Crystal, System, Method, Remark, Result
amorphous In-Ga-Zn oxide (In:Ga:Zn = 2:3:1), "O atom (neighbours Ga at 1.87 Å (which has 4 O), Zn at 1.93 Å (4 O), Zn at 2.00 Å (5 O), In at 2.38 Å (5 O)), defect-free, quenched sample 4, 1 eV broadening, energy scale calibrated to ZnO's measured peak", r²SCAN with half a core hole, not checked against measurements; a learned potential made the glass, peak cross-section of the O K-edge absorption (1st of 2 peaks) 1.42 Mb; peak cross-section of the O K-edge absorption (2nd of 2 peaks) 0.49 Mb
amorphous In-Zn mixed oxide with a molar In-to-Zn ratio of 1:3, "mean spectrum of 8 random O atoms, pristine, quenched model 6, 1 eV broadening, energies calibrated against the measured ZnO peak", LAK with a full core hole on r²SCAN geometries, not checked against measurements; a learned potential made the glass, peak cross-section of the O K-edge absorption (the only peak) 0.92 Mb
amorphous oxide with a metal composition of In:Ga:Zn = 1:4:1, "O atom (neighbours Ga at 1.90 Å (which has 4 O), Ga at 1.92 Å (4 O), In at 2.08 Å (4 O); 2.44 Å from the defect) at an O vacancy (charge 0; the missing O was bonded to 3 Ga; nearest metals Ga at 1.4 Å, Ga at 1.7 Å, Ga at 2.0 Å, Ga at 3.3 Å and Ga at 3.7 Å), 1 eV line broadening, absolute energy scale set by the measured peak of ZnO", LAK with a full core hole on r²SCAN geometries, not checked against measurements; a learned potential made the glass; includes a lasting rearrangement of the glass, peak cross-section of the O K-edge absorption (1st of 4 peaks) 1.09 Mb; peak cross-section of the O K-edge absorption (2nd of 4 peaks) 0.86 Mb; peak cross-section of the O K-edge absorption (3rd of 4 peaks) 1.21 Mb; peak cross-section of the O K-edge absorption (4th of 4 peaks) 0.38 Mb
amorphous Ga-Zn mixed oxide with a molar Ga-to-Zn ratio of 2:1, "O atom (neighbours Ga at 1.89 Å (which has 3 O), Ga at 1.89 Å (4 O), Zn at 1.95 Å (4 O); 3.06 Å from the defect) at an O vacancy (charge 0; the missing O was bonded to 3 Ga; nearest metals Ga at 1.3 Å, Ga at 1.8 Å, Ga at 2.9 Å, Zn at 3.4 Å and Ga at 3.5 Å), 1 eV line broadening, absolute energy scale set by the measured peak of ZnO", r²SCAN with half a core hole, not checked against measurements; a learned potential made the glass; includes a lasting rearrangement of the glass, peak cross-section of the O K-edge absorption (1st of 4 peaks) 0.98 Mb; peak cross-section of the O K-edge absorption (2nd of 4 peaks) 1.53 Mb; peak cross-section of the O K-edge absorption (3rd of 4 peaks) 0.52 Mb; peak cross-section of the O K-edge absorption (4th of 4 peaks) 0.47 Mb
amorphous In-Zn oxide (In:Zn = 1:2), "O atom (neighbours Zn at 1.94 Å (which has 5 O), In at 2.10 Å (6 O), In at 2.14 Å (6 O), In at 2.28 Å (5 O)), defect-free, quenched sample 5, 1 eV broadening, energy scale calibrated to ZnO's measured peak", r²SCAN with half a core hole, not checked against measurements; a learned potential made the glass, peak cross-section of the O K-edge absorption (1st of 3 peaks) 0.87 Mb; peak cross-section of the O K-edge absorption (2nd of 3 peaks) 0.88 Mb; peak cross-section of the O K-edge absorption (3rd of 3 peaks) 0.90 Mb
amorphous Ga-Zn mixed oxide with a molar Ga-to-Zn ratio of 1:5, "O atom (neighbours Zn at 1.92 Å (which has 4 O), Zn at 1.96 Å (4 O), Zn at 2.04 Å (5 O), Zn at 2.07 Å (4 O)), pristine, quenched model 3, 1 eV broadening, energies calibrated against the measured ZnO peak", LAK with a full core hole on r²SCAN geometries, not checked against measurements; a learned potential made the glass, peak cross-section of the O K-edge absorption (1st of 2 peaks) 1.00 Mb; peak cross-section of the O K-edge absorption (2nd of 2 peaks) 0.40 Mb
amorphous oxide with a metal composition of In:Ga:Zn = 2:1:1, "O atom (neighbours Zn at 1.91 Å (which has 4 O), In at 2.09 Å (5 O), In at 2.16 Å (6 O), Ga at 2.31 Å (4 O); 2.34 Å from the defect) at an O vacancy (charge 0; the missing O was bonded to 1 In, 1 Ga and 2 Zn; nearest metals In at 1.5 Å, Ga at 1.8 Å, Zn at 1.8 Å, Zn at 2.8 Å and Ga at 3.7 Å), 1 eV line broadening, absolute energy scale set by the measured peak of ZnO", r²SCAN with half a core hole, not checked against measurements; a learned potential made the glass, peak cross-section of the O K-edge absorption (1st of 4 peaks) 1.01 Mb; peak cross-section of the O K-edge absorption (2nd of 4 peaks) 1.13 Mb; peak cross-section of the O K-edge absorption (3rd of 4 peaks) 0.80 Mb; peak cross-section of the O K-edge absorption (4th of 4 peaks) 0.50 Mb
amorphous In-Ga-Zn oxide (In:Ga:Zn = 2:1:2), "O atom (neighbours Ga at 1.91 Å (which has 5 O), Zn at 1.93 Å (4 O), Zn at 1.97 Å (5 O)), defect-free, quenched sample 6, 1 eV broadening, energy scale calibrated to ZnO's measured peak", r²SCAN with a full core hole, not checked against measurements; a learned potential made the glass, peak cross-section of the O K-edge absorption (1st of 3 peaks) 1.03 Mb; peak cross-section of the O K-edge absorption (2nd of 3 peaks) 0.54 Mb; peak cross-section of the O K-edge absorption (3rd of 3 peaks) 0.48 Mb
amorphous In-Ga oxide (In:Ga = 3:1), "O atom (neighbours Ga at 1.93 Å (which has 4 O), In at 2.14 Å (4 O), Ga at 2.22 Å (5 O), In at 2.24 Å (5 O)), defect-free, quenched sample 7, 1 eV broadening, energy scale calibrated to ZnO's measured peak", LAK with a full core hole on r²SCAN geometries, not checked against measurements; a learned potential made the glass, peak cross-section of the O K-edge absorption (1st of 3 peaks) 1.10 Mb; peak cross-section of the O K-edge absorption (2nd of 3 peaks) 0.86 Mb; peak cross-section of the O K-edge absorption (3rd of 3 peaks) 0.70 Mb
amorphous In-Ga-Zn oxide (In:Ga:Zn = 1:2:1), "O atom (neighbours Ga at 1.82 Å (which has 4 O), Zn at 2.03 Å (4 O), In at 2.11 Å (6 O)), defect-free, quenched sample 8, 1 eV broadening, energy scale calibrated to ZnO's measured peak", r²SCAN with half a core hole, not checked against measurements; a learned potential made the glass, peak cross-section of the O K-edge absorption (1st of 3 peaks) 0.89 Mb; peak cross-section of the O K-edge absorption (2nd of 3 peaks) 1.09 Mb; peak cross-section of the O K-edge absorption (3rd of 3 peaks) 0.54 Mb
amorphous In-Zn mixed oxide with a molar In-to-Zn ratio of 2:1, "O atom (neighbours Zn at 1.97 Å (which has 4 O), Zn at 2.08 Å (4 O), In at 2.12 Å (5 O), In at 2.23 Å (6 O)), pristine, quenched model 6, 1 eV broadening, energies calibrated against the measured ZnO peak", LAK with a full core hole on r²SCAN geometries, not checked against measurements; a learned potential made the glass, peak cross-section of the O K-edge absorption (1st of 3 peaks) 1.03 Mb; peak cross-section of the O K-edge absorption (2nd of 3 peaks) 0.78 Mb; peak cross-section of the O K-edge absorption (3rd of 3 peaks) 0.50 Mb
amorphous In-Ga mixed oxide with a molar In-to-Ga ratio of 2:1, "O atom (neighbours Ga at 1.88 Å (which has 5 O), Ga at 2.04 Å (5 O), In at 2.15 Å (6 O); 2.49 Å from the defect) at an O vacancy (charge 0; the missing O was bonded to 1 In and 2 Ga; nearest metals Ga at 2.0 Å, In at 2.1 Å, Ga at 2.3 Å, In at 2.4 Å and In at 3.2 Å), 1 eV line broadening, absolute energy scale set by the measured peak of ZnO", r²SCAN with a full core hole, not checked against measurements; a learned potential made the glass, peak cross-section of the O K-edge absorption (1st of 3 peaks) 1.11 Mb; peak cross-section of the O K-edge absorption (2nd of 3 peaks) 0.75 Mb; peak cross-section of the O K-edge absorption (3rd of 3 peaks) 0.86 Mb
amorphous In-Ga mixed oxide with a molar In-to-Ga ratio of 1:2, "O atom (neighbours Ga at 1.82 Å (which has 4 O), Ga at 1.96 Å (3 O), In at 2.10 Å (5 O); 2.35 Å from the defect) at an O vacancy (charge 0; the missing O was bonded to 1 In and 2 Ga; nearest metals Ga at 1.5 Å, In at 1.9 Å, Ga at 2.4 Å, In at 3.2 Å and Ga at 3.6 Å), 1 eV line broadening, absolute energy scale set by the measured peak of ZnO", LAK with a full core hole on r²SCAN geometries, not checked against measurements; a learned potential made the glass, peak cross-section of the O K-edge absorption (1st of 2 peaks) 0.95 Mb; peak cross-section of the O K-edge absorption (2nd of 2 peaks) 1.05 Mb
amorphous Ga-Zn mixed oxide with a molar Ga-to-Zn ratio of 1:1, "O atom (neighbours Ga at 1.85 Å (which has 4 O), Ga at 1.87 Å (4 O), Zn at 2.00 Å (3 O), Zn at 2.43 Å (4 O); 3.48 Å from the defect) at an O vacancy (charge 0; the missing O was bonded to 2 Ga and 1 Zn; nearest metals Ga at 1.4 Å, Zn at 1.8 Å, Ga at 2.1 Å, Ga at 3.3 Å and Zn at 3.3 Å), 1 eV line broadening, absolute energy scale set by the measured peak of ZnO", r²SCAN with a full core hole, not checked against measurements; a learned potential made the glass, peak cross-section of the O K-edge absorption (the only peak) 1.18 Mb
amorphous In-Ga mixed oxide with a molar In-to-Ga ratio of 1:1, "O atom (neighbours Ga at 1.82 Å (which has 4 O), Ga at 1.86 Å (4 O), In at 2.15 Å (6 O)), pristine, quenched model 5, 1 eV broadening, energies calibrated against the measured ZnO peak", LAK with a full core hole on r²SCAN geometries, not checked against measurements; a learned potential made the glass, peak cross-section of the O K-edge absorption (1st of 3 peaks) 0.89 Mb; peak cross-section of the O K-edge absorption (2nd of 3 peaks) 0.97 Mb; peak cross-section of the O K-edge absorption (3rd of 3 peaks) 0.71 Mb
amorphous In-Ga-Zn oxide (In:Ga:Zn = 4:2:3), "O atom (neighbours Ga at 1.91 Å (which has 5 O), Ga at 2.13 Å (5 O), Ga at 2.23 Å (5 O), In at 2.25 Å (5 O)), defect-free, quenched sample 6, 1 eV broadening, energy scale calibrated to ZnO's measured peak", r²SCAN with a full core hole, not checked against measurements; a learned potential made the glass, peak cross-section of the O K-edge absorption (1st of 2 peaks) 1.32 Mb; peak cross-section of the O K-edge absorption (2nd of 2 peaks) 0.75 Mb
amorphous oxide with a metal composition of In:Ga:Zn = 1:1:2, "O atom (neighbours Zn at 1.89 Å (which has 4 O), Zn at 1.91 Å (4 O), In at 2.03 Å (6 O)), pristine, quenched model 5, 1 eV broadening, energies calibrated against the measured ZnO peak", LAK with a full core hole on r²SCAN geometries, not checked against measurements; a learned potential made the glass, peak cross-section of the O K-edge absorption (1st of 4 peaks) 1.02 Mb; peak cross-section of the O K-edge absorption (2nd of 4 peaks) 0.68 Mb; peak cross-section of the O K-edge absorption (3rd of 4 peaks) 0.48 Mb; peak cross-section of the O K-edge absorption (4th of 4 peaks) 0.45 Mb
"InGaZnO4 (amorphous, low density, 4.75 g/cm³)", "O atom (of a hydroxyl; neighbours Zn at 2.01 Å (which has 4 O), Ga at 2.15 Å (5 O), In at 2.30 Å (5 O); H at 0.993 Å; 0.99 Å from the defect) at interstitial H (charge +1; as a hydroxyl; nearest metals Zn at 2.5 Å, Ga at 2.6 Å, Zn at 2.6 Å, In at 2.6 Å and In at 2.8 Å), 1 eV line broadening, absolute energy scale set by the measured peak of ZnO", r²SCAN with half a core hole, not checked against measurements; a learned potential made the glass, peak cross-section of the O K-edge absorption (1st of 2 peaks) 0.99 Mb; peak cross-section of the O K-edge absorption (2nd of 2 peaks) 1.29 Mb
amorphous Ga-Zn mixed oxide with a molar Ga-to-Zn ratio of 1:2, "O atom (neighbours Zn at 1.93 Å (which has 4 O), Ga at 2.00 Å (5 O), Zn at 2.01 Å (4 O), Zn at 2.04 Å (5 O)), pristine, quenched model 5, 1 eV broadening, energies calibrated against the measured ZnO peak", LAK with a full core hole on r²SCAN geometries, not checked against measurements; a learned potential made the glass, peak cross-section of the O K-edge absorption (1st of 4 peaks) 0.81 Mb; peak cross-section of the O K-edge absorption (2nd of 4 peaks) 0.74 Mb; peak cross-section of the O K-edge absorption (3rd of 4 peaks) 0.70 Mb; peak cross-section of the O K-edge absorption (4th of 4 peaks) 0.36 Mb
amorphous oxide with a metal composition of In:Ga:Zn = 2:1:3, "O atom (neighbours Ga at 1.77 Å (which has 4 O), Zn at 1.88 Å (4 O), Zn at 1.97 Å (4 O)), pristine, quenched model 2, 1 eV broadening, energies calibrated against the measured ZnO peak", r²SCAN with half a core hole, not checked against measurements; a learned potential made the glass, peak cross-section of the O K-edge absorption (1st of 2 peaks) 1.18 Mb; peak cross-section of the O K-edge absorption (2nd of 2 peaks) 0.71 Mb
amorphous Ga-Zn mixed oxide with a molar Ga-to-Zn ratio of 5:1, "mean spectrum of 8 random O atoms, pristine, quenched model 5, 1 eV broadening, energies calibrated against the measured ZnO peak", r²SCAN with half a core hole, not checked against measurements; a learned potential made the glass, peak cross-section of the O K-edge absorption (the only peak) 1.07 Mb
amorphous In-Ga oxide (In:Ga = 1:5), "O atom (neighbours Ga at 1.84 Å (which has 4 O), Ga at 1.89 Å (4 O), In at 2.10 Å (6 O)), defect-free, quenched sample 2, 1 eV broadening, energy scale calibrated to ZnO's measured peak", r²SCAN with half a core hole, not checked against measurements; a learned potential made the glass, peak cross-section of the O K-edge absorption (1st of 3 peaks) 1.01 Mb; peak cross-section of the O K-edge absorption (2nd of 3 peaks) 1.16 Mb; peak cross-section of the O K-edge absorption (3rd of 3 peaks) 0.47 Mb
amorphous oxide with a metal composition of In:Ga:Zn = 5:1:6, "O atom (neighbours In at 2.16 Å (which has 5 O), In at 2.19 Å (6 O), In at 2.25 Å (6 O), In at 2.26 Å (6 O)), pristine, quenched model 6, 1 eV broadening, energies calibrated against the measured ZnO peak", LAK with a full core hole on r²SCAN geometries, not checked against measurements; a learned potential made the glass, peak cross-section of the O K-edge absorption (1st of 2 peaks) 1.08 Mb; peak cross-section of the O K-edge absorption (2nd of 2 peaks) 1.10 Mb
amorphous In-Ga-Zn oxide (In:Ga:Zn = 3:2:1), "O atom (neighbours Ga at 1.79 Å (which has 4 O), Zn at 2.01 Å (5 O), In at 2.06 Å (5 O)), defect-free, quenched sample 6, 1 eV broadening, energy scale calibrated to ZnO's measured peak", LAK with a full core hole on r²SCAN geometries, not checked against measurements; a learned potential made the glass, peak cross-section of the O K-edge absorption (1st of 4 peaks) 0.92 Mb; peak cross-section of the O K-edge absorption (2nd of 4 peaks) 0.89 Mb; peak cross-section of the O K-edge absorption (3rd of 4 peaks) 0.51 Mb; peak cross-section of the O K-edge absorption (4th of 4 peaks) 0.39 Mb